Simulation summary

| formula | case | method | remark | stable charge with the Fermi level at the VBM of amorphous InGa3Zn2O8 [e] |
|---|---|---|---|---|
| V_O complex with 2 N replacing 2 neighboring O, near the a-HfO₂/a-InGa₃Zn₂O₈ interface | at a depth of 0.7 Å in amorphous InGa₃Zn₂O₈ from interface 1 | DFT-r2SCAN | one site in one model; shallow levels aren't counted; involves a charge at which two N have bonded as N2 or its anion; the defect moves or rebonds away from this site; includes a wider rearrangement of the stack | 5 |